1. cubic Laves phase W2Hf: r²SCAN+rVV10 net transport spin polarization along the majority-spin direction 0.00 %, square root of the Fermi-surface average of v_F² 6.56 10⁵ m/s, minimum plasma energy ħω_p over all directions 4.71 eV, ρλ 15.8 10⁻¹⁶ Ω m², ρλ along the best axis 15.8 10⁻¹⁶ Ω m², ρ × λ (worst-case axis) 15.8 10⁻¹⁶ Ω m²
2. Ba2TeF2 (P-3m1): DFT-r2SCAN calculated bandgap 2.52 eV
3. Gd3InO6 (R-3): DFT-r2SCAN crystallographic density Dx 7.53 g/cm3, ΔE vs. competing phases 8 meV per atom, energy of cohesion 6.39 eV/atom
4. L12 Ag3Mg: DFT-r2SCAN net spin moment 0.00 μ_B/atom